SiO2(101) (α-cristobalite, single SiOH: 4.9 nm⁻²), Cl atom (in Cl2MoO; bonded to Mo) of the adsorbed product of the step O-MoOCl3* + H → O-MoOCl2* + HCl (earlier: MoOCl4 binds at O-H and loses Cl as HCl), adsorbed at an areal density of 0.61/nm² / HSE06 ΔSCF on r2SCAN+rVV10 geometries (remark: its lab check passed, but had no case like this; the product may have lower forms) / Cl 2p3/2 binding energy (referenced to the vacuum level of the adsorbate-free surface, calibrated to one measured line): 204.42 eV